DFT results

Calculations on the neutral yttrium vacancy (VY) (site 2 of 3) in ordered Y3Sc0.5Ga0.5N4 [R-3m, no. 166] (48-atom supercell) with PBEsol (remark: doubtful: the moment doesn't fit the electron count, so bands are partly filled on this k-mesh) yield a total spin moment per cell of 2.276 μB and a largest local spin magnetic moment μ_spin of 0.259 μB.